Computed values

| Formula | Symmetry | Case | Method | E_f [eV/atom] | expt. |
|---|---|---|---|---|---|
| Ca3YSe3I | Pm-3m | - | r²SCAN+rVV10 | -1.9 | - |
| RbRh5S8 | C2/m | - | r²SCAN | -0.7 | - |
| ScIn5S9 | P63cm | - | r²SCAN+rVV10 | -1.0 | - |
| ZnMoO4 | P2/c | - | r²SCAN | -2.0 | ZnMoO4 (P-1): formation enthalpy = -1139.7 kJ/mol |
| Sc4O3N | R-3m | without spin polarization | r²SCAN | -2.9 | - |
| MgHg2CdTe4 | I-42m | - | r²SCAN+rVV10 | -0.5 | - |
| Rb4Pt | Cmcm | - | r²SCAN+rVV10 | 0.0 | - |
| sodium azide | C2/m | - | r²SCAN | -0.1 | NaN3 (R-3m): formation enthalpy = 21.7 kJ/mol, or 0.0562 eV/atom (298.15 K) |
| LiBTe2 | I-42d | - | r²SCAN | -0.3 | - |
| orthorhombic calcium stannate | - | - | HSE06 | -2.3 | - |
| skutterudite nickel triphosphide | - | - | r²SCAN | -0.3 | formation enthalpy = -157.8 kJ/mol (298 K, relative to white phosphorus) |
| Cu2Ta4O11 | C2/c | - | r²SCAN+U | -2.7 | - |
| Mg2Ti3O8 | P-1 | - | PBE0 | -3.1 | - |
| BeZn8As6 | P21 | - | r²SCANh | -0.2 | - |
| SnTe2 | P-3m1 | - | vdW-DF3-opt2 | -0.1 | - |
| Tl2Sb2O(PO4)2 | P21 | - | r²SCAN | -1.8 | - |
| Lu4Be3O9 | P21/c | - | r²SCAN0 | -3.5 | - |
| BiIrSe2 | R-3m | - | r²SCAN+rVV10 | -0.3 | - |
| Li2TiS3 | C2/c | - | r²SCAN | -1.6 | - |
| AgCuSb2Se4 | P-1 | - | r²SCAN | -0.2 | - |
| Ni4CuBe8 | R-3m | - | r²SCAN | -0.3 | - |
| YTaRu3OsSn2 | Pmm2 | - | r²SCAN | -0.4 | - |
| GeSi3C4 | I-42m | - | r²SCAN | -0.1 | - |
| ScHfZrN3 | I4mm | - | r²SCAN | -2.0 | - |